DFT results

When tricarbonyl(2,3-dimethylbutadiene)ruthenium adsorbed on a full inhibitor layer of acetylacetone (enol) (bound by Hacac → C5H7O2* + ½ H2; 3.4 per nm²) on clean TiN(100) (lateral cell area: 1.78 nm²) is calculated with r²SCAN+rVV10 (remark: its electronic state is in doubt), the shortest oxygen–hydrogen distance, from the molecule to an inhibitor is 2.58 angstrom, the precursor Ru height above the top non-hydrogen atom of the undisturbed layer is 3.7 angstrom and the Bader charge of the adsorbate is -0.01 e.
When RuO4 adsorbed on a full inhibitor layer of hexanethiol (bound by HexSH → C6H13S* + ½ H2; 5.7 per nm²) on clean (0001) facet of Ru (lateral cell area: 1.57 nm²) is calculated with r²SCAN+rVV10 (remark: the adsorbed precursor is ionized, so this holds only at about one per cell), the shortest oxygen–hydrogen distance, from the molecule to an inhibitor is 2.40 angstrom, the precursor Ru height above the top non-hydrogen atom of the undisturbed layer is 1.8 angstrom and the Bader charge of the adsorbate is -0.49 e.